Simulation summary

1. one Mn atom filling a monovacancy 4.4 Å beneath the W(110) surface: RPBE on rescaled rev-vdW-DF2 geometries (remark: the same calculation in rev-vdW-DF2 missed its lab check on pure metals) formation energy of substitutional Mn with respect to an isolated Mn atom and elemental solid W -2.71 eV
2. non-crystalline In-Zn oxide of metal composition In:Zn = 1:3, Zn atom (bonded to 4 O at 1.96 to 2.10 Å) (the lower in coupling of 2 such), quenched, defect-free, sample ID 4: DFT-r2SCAN (remark: such values missed their lab check; a learned potential made the glass) nuclear quadrupole coupling constant C_Q of ⁶⁷Zn 16.1 MHz, quadrupole asymmetry parameter η 0.14
3. amorphous In-Ga-Zn-O (In:Ga:Zn = 1:2:1), O atom (bonded to 1 In, 1 Ga and 2 Zn; 3.80 Å from the defect) at interstitial H (charge -1; as a hydroxyl; nearest metals Zn at 2.5 Å, Zn at 2.5 Å, Zn at 2.5 Å, Ga at 3.2 Å and Ga at 3.2 Å): DFT-r2SCAN (remark: not checked against measurements; a learned potential made the glass; metals trap two of the electrons, and in HSE06 such forms are almost never as stable as charge +1; includes a lasting rearrangement of the glass; without the cell's charged background, about 0.2 eV higher per unit of positive charge; with the core hole its sign may differ) O 1s binding energy shift without final-state effects, relative to the O average in the defect-free film -0.24 eV, initial-state ΔBE(O 1s) vs. the same atom without the defect 0.63 eV
4. vapor-phase elimination of atomic Cl from SnCl(NH2) to give Sn(NH2): CCSD(T)//ωB97X-D3(BJ) (remark: not checked against measurements) bond dissociation energy at 0 K 4.07 eV